formula & system & theory & remark & ¹⁷O quadrupole coupling constant (C_Q) [MHz] & asymmetry η_Q of the quadrupole coupling tensor \\
\hline
low-density non-crystalline InGaZnO₄ (mass density 5.53 g/cm³) & O atom (bonded to 2 In and 2 Ga; 3.76 Å from the defect) at an O vacancy (charge +2; the missing O was bonded to 2 In, 1 Ga and 1 Zn; nearest metals Zn at 2.2 Å, In at 2.5 Å, In at 2.6 Å, Ga at 3.0 Å and Ga at 3.3 Å) & DFT (r2SCAN) & such values missed their lab check; a learned potential made the glass; includes a lasting rearrangement of the glass & -2.53 & 0.67 \\